Calculated properties

h-BN (P63/mmc), C on B's site next to O on N's site, at the measured lattice, charge 0, Cs symmetry, atom: the defect's C, with 2 N as neighbours; RPBE; Einstein frequency along the stiffest axis (all other atoms fixed): 884 cm-1
alpha-Ge, H-Al pair (H_i–Al_Ge), at the measured lattice, charge 0, Cs symmetry, atom: the defect's H, with 1 Ge and 1 Al as neighbours; DFT (r2SCAN) (remark: the cell may be too small); Einstein frequency along the stiffest axis (all other atoms fixed): 2103 cm-1; ν̃_E (intermediate-stiffness axis, all other atoms fixed): 608 cm-1; Einstein wavenumber along the softest principal axis (all other atoms fixed): 314 cm-1
wurtzite GaN (P63mc), In-F pair (In_Ga–F_N), charge +2, Cs symmetry, atom: the defect's F, with 3 Ga and 1 In as neighbours; PBEsol at r2SCAN's lattice; highest local vibrational mode (LVM) frequency with only this atom allowed to move (72-site supercell, single-k-point sampling): 287 cm-1
3C-SiC (F-43m), interstitial C, 3C polytype, charge +1, D2 but nearly D2d symmetry, atom: the defect's C, with 1 C and 2 Si as neighbours; DFT (r2SCAN); Einstein frequency along the stiffest axis (all other atoms fixed): 1166 cm-1; ν̃_E (intermediate-stiffness axis, all other atoms fixed): 816 cm-1; Einstein wavenumber along the softest principal axis (all other atoms fixed): 396 cm-1
wurtzite AlN (P63mc), N-N pair (N_i–N_i), charge 0, C1 symmetry, atom: one of the defect's two N, with 1 N and 3 Al as neighbours; DFT (r2SCAN); Einstein frequency along the stiffest axis (all other atoms fixed): 1137 cm-1; ν̃_E (intermediate-stiffness axis, all other atoms fixed): 821 cm-1; Einstein wavenumber along the softest principal axis (all other atoms fixed): 433 cm-1
c-Si, Al interstitial defect, charge +2, Td symmetry, atom: the defect's Al, with 10 Si as neighbours; DFT (r2SCAN); Einstein frequency along the stiffest axis (all other atoms fixed): 276 cm-1; ν̃_E (intermediate-stiffness axis, all other atoms fixed): 275 cm-1; Einstein wavenumber along the softest principal axis (all other atoms fixed): 275 cm-1; highest local vibrational mode (LVM) frequency with only this atom allowed to move (64-site supercell, single-k-point sampling): 278 cm-1